Calculated properties

1. rhombohedral ZnCo<sub>4</sub>Nb<sub>3</sub> (R-3m, No. 166): PBEsol C13 149.7 GPa, C33 308.4 GPa, C44 18.90 GPa, maximum site-projected spin moment 1.191 μB, Poisson's ratio (Hill) 0.412, speed of sound (longitudinal, polycrystalline) 5.326 km s⁻¹
2. tetragonal InAu<sub>2</sub> (I4/mmm, No. 139): PBEsol C13 108.5 GPa, C33 236.9 GPa, C44 22.24 GPa, Poisson's ratio (Hill) 0.422, speed of sound (longitudinal, polycrystalline) 3.049 km s⁻¹, S-wave velocity of the polycrystalline material 1.123 km s⁻¹
3. tetragonal ZnCu<sub>2</sub>Cl<sub>4</sub> (I-42m, No. 121): r2SCAN C13 23.48 GPa, C33 37.33 GPa, C44 15.64 GPa, Poisson's ratio (Hill) 0.330, speed of sound (longitudinal, polycrystalline) 3.253 km s⁻¹, S-wave velocity of the polycrystalline material 1.637 km s⁻¹
4. tetragonal Fe<sub>2</sub>GaV (P4/mmm, No. 123): PBEsol C13 176.5 GPa, C33 376.4 GPa, C44 142.9 GPa, Poisson's ratio (Hill) 0.277, speed of sound (longitudinal, polycrystalline) 6.938 km s⁻¹, S-wave velocity of the polycrystalline material 3.851 km s⁻¹
5. rhombohedral ZnCuIrSr (R3m, No. 160): PBEsol C13 19.30 GPa, C33 104.2 GPa, C44 13.23 GPa, direction-averaged Drude plasma frequency 3.777 eV, Drude ħω_p (ab-plane component) 4.228 eV, directionally averaged resistivity–mean free path product 19.55 10⁻¹⁶ Ω m²
6. tetragonal InZnTi<sub>2</sub> (P4/mmm, No. 123): HSEsol C13 99.85 GPa, C33 165.6 GPa, C44 107.7 GPa, Poisson's ratio (Hill) 0.277, speed of sound (longitudinal, polycrystalline) 5.429 km s⁻¹, S-wave velocity of the polycrystalline material 3.015 km s⁻¹
7. SrCaAuGa (R3m): PBEsol C13 14.18 GPa, C33 20.29 GPa, C44 7.63 GPa, direction-averaged Drude plasma frequency 3.879 eV, Drude ħω_p (ab-plane component) 4.033 eV, c-axis unscreened plasma energy 3.551 eV
8. tetragonal GaBaSr<sub>2</sub> (P4mm, No. 99): PBEsol C13 11.18 GPa, C33 23.16 GPa, C44 12.47 GPa, Poisson's ratio (Hill) 0.225, speed of sound (longitudinal, polycrystalline) 2.909 km s⁻¹, S-wave velocity of the polycrystalline material 1.732 km s⁻¹
9. tetragonal Ca<sub>2</sub>HFCl<sub>2</sub> (P-4m2, No. 115): PBEsol C13 41.22 GPa, C33 59.22 GPa, C44 35.02 GPa, Poisson's ratio (Hill) 0.268, speed of sound (longitudinal, polycrystalline) 5.638 km s⁻¹, S-wave velocity of the polycrystalline material 3.176 km s⁻¹
10. hexagonal Zn<sub>3</sub>Pt (P-6m2, No. 187): optB88-vdW C13 83.88 GPa, C33 169.8 GPa, C44 29.35 GPa, Poisson's ratio (Hill) 0.370, speed of sound (longitudinal, polycrystalline) 3.629 km s⁻¹, S-wave velocity of the polycrystalline material 1.649 km s⁻¹
11. rhombohedral Bi<sub>2</sub>BeCs<sub>4</sub> (R-3m, No. 166): PBEsol C13 4.83 GPa, C33 26.94 GPa, C44 3.23 GPa, Poisson's ratio (Hill) 0.318, speed of sound (longitudinal, polycrystalline) 1.921 km s⁻¹, S-wave velocity of the polycrystalline material 0.992 km s⁻¹
12. rhombohedral KBrCl<sub>2</sub> (R-3m, No. 166): LDA C13 11.16 GPa, C33 42.11 GPa, C44 9.29 GPa, Poisson's ratio (Hill) 0.353, speed of sound (longitudinal, polycrystalline) 3.095 km s⁻¹, S-wave velocity of the polycrystalline material 1.475 km s⁻¹
13. rhombohedral AuLuO<sub>2</sub> (R-3m, No. 166): N12 C13 101.8 GPa, C33 310.1 GPa, C44 12.46 GPa, Poisson's ratio (Hill) 0.378
14. Al2SiSe (I-42d): PBEsol C13 47.87 GPa, C33 95.04 GPa, C44 39.69 GPa, Poisson's ratio (Hill) 0.288, speed of sound (longitudinal, polycrystalline) 6.048 km s⁻¹, S-wave velocity of the polycrystalline material 3.302 km s⁻¹
15. trigonal Zn<sub>7</sub>BeS<sub>5</sub>Se<sub>3</sub> (P3m1, No. 156): PBEsol C13 43.46 GPa, C33 143.2 GPa, C44 29.25 GPa, Poisson's ratio (Hill) 0.302, speed of sound (longitudinal, polycrystalline) 5.138 km s⁻¹, S-wave velocity of the polycrystalline material 2.738 km s⁻¹
16. tetragonal ordered GaP<sub>0.2</sub>As<sub>0.8</sub> (I-4, No. 82): LDA C13 54.30 GPa, C33 121.6 GPa, C44 60.91 GPa, Poisson's ratio (Hill) 0.241, empirical-model Hv 7.249 GPa, speed of sound (longitudinal, polycrystalline) 5.200 km s⁻¹
17. rhombohedral ScNaSeTe (R3m, No. 160): vdW-DF-C09 C13 23.65 GPa, C33 61.80 GPa, C44 26.44 GPa, Poisson's ratio (Hill) 0.229, speed of sound (longitudinal, polycrystalline) 4.161 km s⁻¹, S-wave velocity of the polycrystalline material 2.467 km s⁻¹
18. tetragonal Al<sub>4</sub>Ga<sub>3</sub>Sb<sub>7</sub> (I-4m2, No. 119): PBEsol C13 38.97 GPa, C33 80.60 GPa, C44 37.82 GPa, Poisson's ratio (Hill) 0.262, empirical-model Hv 4.528 GPa, speed of sound (longitudinal, polycrystalline) 4.400 km s⁻¹
19. rhombohedral ScKSeTe (R3m, No. 160): PBEsol C13 22.56 GPa, C33 65.85 GPa, C44 24.48 GPa, Poisson's ratio (Hill) 0.245, speed of sound (longitudinal, polycrystalline) 4.027 km s⁻¹, S-wave velocity of the polycrystalline material 2.340 km s⁻¹
20. tetragonal AgNa<sub>2</sub>AsS<sub>4</sub> (I-4, No. 82): PBEsol C13 23.52 GPa, C33 30.70 GPa, C44 10.63 GPa, speed of sound (longitudinal, polycrystalline) 3.692 km s⁻¹
21. trigonal Fe<sub>5</sub>Ge (P-3m1, No. 164): HSE06 C13 64.12 GPa, C33 318.0 GPa, C44 47.00 GPa, maximum site-projected spin moment 3.059 μB, Poisson's ratio (Hill) 0.307, speed of sound (longitudinal, polycrystalline) 5.515 km s⁻¹
22. tetragonal ZnRuTi<sub>2</sub> (P4/mmm, No. 123): PBEsol C13 128.5 GPa, C33 202.7 GPa, C44 85.92 GPa, direction-averaged Drude plasma frequency 3.139 eV, Drude ħω_p (ab-plane component) 3.045 eV, c-axis unscreened plasma energy 3.318 eV
23. hexagonal TlLuSSe (P-6m2, No. 187): PBEsol C13 31.79 GPa, C33 94.28 GPa, C44 27.51 GPa, Poisson's ratio (Hill) 0.263, speed of sound (longitudinal, polycrystalline) 3.282 km s⁻¹, S-wave velocity of the polycrystalline material 1.861 km s⁻¹
24. hexagonal MoCoN<sub>2</sub> (P6<sub>3</sub>/mmc, No. 194): PBEsol C13 174.6 GPa, C33 444.2 GPa, C44 72.88 GPa, maximum site-projected spin moment 2.341 μB, Poisson's ratio (Hill) 0.325, speed of sound (longitudinal, polycrystalline) 7.361 km s⁻¹